Computed values

crystal, symmetry, system, theory, result
chalcopyrite zinc silicon diphosphide, I-42d, +0.8% uniaxial strain along [100], DFT (r2SCAN), mean lattice thermal conductivity at 300 K 25.59 W/(m K); lattice thermal conductivity across the c axis at 300 K 24.73 W/(m K); lattice thermal conductivity along the c axis at 300 K 27.31 W/(m K); mean lattice thermal conductivity at 300 K with a single isotope of each element 26.55 W/(m K)
GeSi5C6, Pmm2, -, PET-OMAD-S (machine-learned potential), mean lattice thermal conductivity at 300 K 173.2 W/(m K); mean lattice thermal conductivity at 300 K with a single isotope of each element 218.7 W/(m K)
Mg3ZnO4, C2/m, -, PET-MAD-S 1.6 (machine-learned potential), mean lattice thermal conductivity at 300 K 13.21 W/(m K); mean lattice thermal conductivity at 300 K with a single isotope of each element 13.73 W/(m K)
GaAl2P2As, I-4m2, +4.5% uniaxial strain along [110], PET-MAD-S 1.6 (machine-learned potential), mean lattice thermal conductivity at 300 K 41.85 W/(m K); lattice thermal conductivity across the c axis at 300 K 48.80 W/(m K); mean lattice thermal conductivity at 300 K with a single isotope of each element 42.95 W/(m K)